Simulation summary

Task: estimate the DFT-r2SCAN result for Nb4W2CoNi (space group R-3m) (+2% (0001) biaxial strain).
Answer: out-of-plane strain normal to (0001) -1.657 %

Q: What does DFT-HSE06 give for AgHF2 (space group P63/mmc) (+1.6% biaxial strain in the (0001) plane)?
A: The out-of-plane strain normal to (0001) is -1.858 %.

Q: What does DFT-r2SCAN give for Al6N2P3As (space group P3m1) (-1% (0001) biaxial strain)?
A: The out-of-plane strain normal to (0001) is 0.507 %.

Task: estimate the DFT-r2SCAN result for InScZnO4 (space group R3m) (-2% (0001) biaxial strain).
Answer: out-of-plane strain normal to (0001) 1.610 %

Q: What does DFT-r2SCAN give for AuCuBr6 (space group R-3) (-2% biaxial strain in the (0001) plane)?
A: The out-of-plane strain normal to (0001) is 1.811 %.

Task: estimate the DFT-HSE06 result for Cd3Hg2ZnTe6 (space group P3m1) (+1.6% (0001) biaxial strain).
Answer: out-of-plane strain normal to (0001) -1.071 %

Task: estimate the DFT-r2SCAN result for TiV2NiSi2 (space group R-3m) (-1.5% biaxial strain in the (0001) plane).
Answer: out-of-plane strain normal to (0001) 1.466 %

Task: estimate the DFT-HSE06 result for Mg2Cd5Te7 (space group R3m) (+1.5% biaxial strain in the (0001) plane).
Answer: out-of-plane strain normal to (0001) -1.147 %

Task: estimate the r²SCAN+D3(BJ) result for Hf2Sn3S4Se6 (space group P3m1) (-0.75% (0001) biaxial strain).
Answer: out-of-plane strain normal to (0001) 0.472 %

Q: What does DFT-PBEsol give for InYAl2N4 (space group P3m1) (+3% (0001) biaxial strain)?
A: The out-of-plane strain normal to (0001) is -2.870 %.

Task: estimate the DFT-r2SCAN result for Hf2TiW3C2 (space group P3m1) (+0.75% (0001) biaxial strain).
Answer: out-of-plane strain normal to (0001) -0.509 %

Task: estimate the DFT-PBEsol result for MnCo4Te6 (space group R-3) (-3% (0001) biaxial strain) (remark: not the ground state).
Answer: out-of-plane strain normal to (0001) 3.865 %

Task: estimate the DFT-r2SCAN result for Ni3AuIn2 (space group P6/mmm) (-0.8% biaxial strain in the (0001) plane).
Answer: out-of-plane strain normal to (0001) 0.557 %

Task: estimate the DFT-r2SCAN result for wurtzite InN (space group P63mc) (+2.25% biaxial strain in the (0001) plane).
Answer: out-of-plane strain normal to (0001) -1.827 %

Task: estimate the DFT-HSE06 result for KMnVF6 (space group P312) (-1% (0001) biaxial strain).
Answer: out-of-plane strain normal to (0001) 1.298 %

Q: What does r²SCAN+D3(BJ) give for Pt5SSe4Te5 (space group P3m1) (+0.5% (0001) biaxial strain)?
A: The out-of-plane strain normal to (0001) is -0.745 %.

Q: What does r²SCAN+rVV10 give for Sc2STe2 (space group R-3m) (+1.6% (0001) biaxial strain)?
A: The out-of-plane strain normal to (0001) is -0.837 %.

Task: estimate the HSE06+D3 result for SnBiSe3 (space group R-3) (-1.6% (0001) biaxial strain).
Answer: out-of-plane strain normal to (0001) 1.524 %

Task: estimate the r²SCAN+D3(BJ) result for beta-InSe (space group P63/mmc) (-2% biaxial strain in the (0001) plane).
Answer: out-of-plane strain normal to (0001) 1.297 %

Q: What does DFT-r2SCAN give for MoAu5 (space group P-62m) (+1% (0001) biaxial strain)?
A: The out-of-plane strain normal to (0001) is -0.965 %.

Task: estimate the DFT-HSE06 result for AcCd2BiO6 (space group R3) (-2.4% (0001) biaxial strain).
Answer: out-of-plane strain normal to (0001) 2.840 %

Task: estimate the DFT-r2SCAN result for NbAu2 (space group P6/mmm) (+3% (0001) biaxial strain).
Answer: out-of-plane strain normal to (0001) -1.213 %

Q: What does DFT-r2SCAN give for Ba5Ga5Sn (space group P-6m2) (+3.6% (0001) biaxial strain)?
A: The out-of-plane strain normal to (0001) is -3.454 %.

Task: estimate the DFT-PBEsol result for FeCo4Ni2 (space group R3m) (-1% biaxial strain in the (0001) plane).
Answer: out-of-plane strain normal to (0001) 0.597 %